First-principles data

a Σ3 twist (110) grain boundary in Cu with S for its roomy atom by PET-MAD (a learned potential) → segregation energy normalised per defect -0.404 eV, grain-boundary free volume 0.856 Å